First-principles data

## Mg3Zn3P4 (space group P-43m)
PET-OMat-S (machine-learned potential) results
volume per atom: 20.0 Å3/atom

## Ta6CN2 (space group P312)
PBEsol results
DOS within ~0.2 eV of EF: 0.289 states/eV per atom

## LaMnAs (space group Amm2)
PBE results
volume per atom: 22.7 Å3/atom

## Pb5S3Te2 (space group I4/mmm), (110) biaxial strain, ε = +1.5%
LDA results
strain component in the direction normal to (110): -0.245 %

## fcc Al
PBEsol results
elastic stiffness c44: 38.56 GPa
Poisson's ratio from the Hill-averaged bulk and shear moduli: 0.317
polycrystalline longitudinal sound velocity: 6.819 km/s
aggregate shear-wave velocity VS: 3.527 km/s
θD from elastic constants: 464.9 K
expt.: C44 = 28.3 GPa (fcc, single crystal), Poisson's ratio = 0.34 (pure, soft), longitudinal speed of sound = 6374 m/s (isotropic, derived from tabulated elastic moduli), transverse speed of sound = 3.04 km/s (298 K), Debye temperature = 420 K (fcc, approximate)

## ZnGa2Te4 (space group Fmm2)
PBE results
total-energy difference E − E(ordered I-4): 7.381 meV/atom

## AgCuAuSn (space group F-43m)
LDA results
volume per atom: 16.6 Å3/atom

## InB7N8 (space group Imm2)
LDA results
remark: doubtful: it includes the strain energy of another functional's geometry
formation energy per atom: -0.93 eV atom⁻¹

## CoPt2NiGe4 (space group Pm)
LDA results
remark: doubtful: it includes the strain energy of another functional's geometry
formation energy per atom: -0.44 eV atom⁻¹

## Mo3IrPt2Si3 (space group P3m1)
PBE results
volume per atom: 17.0 Å3/atom

## VH (space group Fm-3m), constrained to the CoH lattice
PBEsol results
mean nearest-neighbour (NN) spacing: 1.826 angstrom
mean bond length between the V site and its 6 nearest neighbours: 1.826 angstrom

## Nb4CN3 (space group Cmmm)
PBEsol results
formation energy per atom: -1.08 eV atom⁻¹

## rutile TiO2, uniaxial [001] strain of -1%
LDA results
total energy per atom referenced to zero strain: 1.328 meV/atom
uniaxial normal stress (compression negative): -4.249 GPa

## MgCdS2 (space group P3m1), under 4 GPa pressure
LDA results
lowest zone-center optical phonon frequency (negative if imaginary): 50.06 cm⁻¹

## NiAg (space group R-3m), uniaxial [0001] strain of +1%
PBE results
Fermi-surface average of vF: 3.131 10⁵ m/s

## Ti2N2S (space group Cmc2_1), under 4 GPa pressure
HSE06 results
calculated lowest direct bandgap: 2.719 eV